With DFT (r2SCAN), we obtain for ordered CdS0.5Se0.5 (11-20) (R-3m) (7.8 Å thick film) an EA of 4.79 eV. Calculations on the (100) surface of GeSiO4 (Pmn21) (8.3 Å film) with DFT (PBEsol) yield an EA of 5.82 eV. Calculations on an atomically thin sheet of lead dichloride with RPBE yield an EA of 3.97 eV. Calculations on O3-type sodium thiochromite (11-20) (R-3m) (7.1 Å thick film) with DFT (r2SCAN) yield an EA of 3.99 eV. Calculations on a (010) slab of sinoite (disilicon dinitride oxide) (8.3 Å thick film) with DFT (r2SCAN) yield an EA of 3.28 eV. Calculations on ordered In0.2Al0.8Sb (100) (Imm2) (4.5 Å thick film) with DFT (PBE) yield an EA of 3.68 eV. With DFT (PBE), we obtain for a thin (001)-oriented layer of germanium oxide (approximately 7 Å thick) an EA of 6.50 eV. Calculations on a thin (010)-oriented layer of tantalum(V) oxide (approximately 13 Å thick) with DFT-LDA yield an EA of 5.03 eV. With DFT (PBEsol), we obtain for β-LiAsSe2 (010) (5.4 Å thick film) an EA of 4.40 eV. Calculations on the (10-10) surface of CrF3 (R-3c) (4.3 Å film) with DFT (r2SCAN) yield an EA of 5.78 eV. With DFT (r2SCAN), we obtain for a sheet of BiSb3Se3Te3 (Cm) (2 layers) (remark: doubtful) an EA of 4.85 eV. Calculations on an atomically thin sheet of ordered Bi2S1.5Te1.5 with DFT (PBEsol) yield an EA of 5.17 eV. Calculations on a sheet of SnPtTeSSe2 with optB88-vdW (remark: doubtful) yield an EA of 4.46 eV. Calculations on an atomically thin sheet of boron nitride (Fmm2) (2-layer-thick film) with DFT-LDA yield an EA of 2.10 eV. When BN (cubic, F-43m) is measured, the electron affinity is -0.3 eV. Calculations on ordered PbS0.8Se0.2 (11-20) (R-3m) (8.4 Å thick film) with DFT-LDA yield an EA of 3.57 eV. Calculations on YZnPO (11-20) (R-3m) (5.8 Å thick film) with DFT (PBE) yield an EA of 2.78 eV.